Simulation summary

Crystal  Symmetry  Functional  Result
P3Rh6ScSi  P-6, No. 174  r2SCAN  unscreened free-electron (Drude) plasma energy 2.26 eV; lowest principal unscreened plasma frequency 2.02 eV; position of the lowest plasmon resonance 21.90 eV; total solar absorptance of an opaque surface 48 %; luminous transmittance of a 10 nm thick film 21 %; width of the hyperbolic frequency range 0.00 eV
Au2InLaSn  P4/nmm, No. 129  r2SCAN  unscreened free-electron (Drude) plasma energy 4.79 eV; lowest principal unscreened plasma frequency 4.53 eV; position of the lowest plasmon resonance 11.67 eV; total solar absorptance of an opaque surface 43 %; luminous transmittance of a 10 nm thick film 26 %; width of the hyperbolic frequency range 0.00 eV
Nb5Si4  P63/mcm, No. 193  r2SCAN  unscreened free-electron (Drude) plasma energy 3.33 eV; lowest principal unscreened plasma frequency 3.00 eV; position of the lowest plasmon resonance 20.17 eV; plasmonic quality factor −ε_1/ε_2 at 633 nm 0.09; total solar absorptance of an opaque surface 40 %; luminous transmittance of a 10 nm thick film 24 %
Au4Pt3Sr2  Fmmm, No. 69  r2SCAN  unscreened free-electron (Drude) plasma energy 3.88 eV; lowest principal unscreened plasma frequency 3.75 eV; plasmonic quality factor −ε_1/ε_2 at 633 nm 0.10; total solar absorptance of an opaque surface 43 %; luminous transmittance of a 10 nm thick film 24 %; width of the hyperbolic frequency range 0.00 eV
YZr2Al  Cmcm  r2SCAN  unscreened free-electron (Drude) plasma energy 2.86 eV; lowest principal unscreened plasma frequency 2.27 eV; position of the lowest plasmon resonance 13.92 eV; plasmonic quality factor −ε_1/ε_2 at 633 nm 0.27; total solar absorptance of an opaque surface 39 %; luminous transmittance of a 10 nm thick film 31 %
CoIr2Y8  C2/m, No. 12  r2SCAN  unscreened free-electron (Drude) plasma energy 2.10 eV; lowest principal unscreened plasma frequency 1.61 eV; position of the lowest plasmon resonance 12.06 eV; plasmonic quality factor −ε_1/ε_2 at 633 nm 0.02; total solar absorptance of an opaque surface 45 %; luminous transmittance of a 10 nm thick film 28 %
Si4Y3Zn4  Immm, No. 71  r2SCAN  unscreened free-electron (Drude) plasma energy 3.68 eV; lowest principal unscreened plasma frequency 3.33 eV; position of the lowest plasmon resonance 15.10 eV; total solar absorptance of an opaque surface 48 %; luminous transmittance of a 10 nm thick film 24 %; width of the hyperbolic frequency range 0.00 eV
BRu6Ta2  Fm-3m, No. 225  r2SCAN  unscreened free-electron (Drude) plasma energy 4.87 eV; position of the lowest plasmon resonance 12.64 eV; total solar absorptance of an opaque surface 41 %; luminous transmittance of a 10 nm thick film 11 %; absorptive part ε_2 of the interband dielectric function averaged from 800 to 2500 nm 36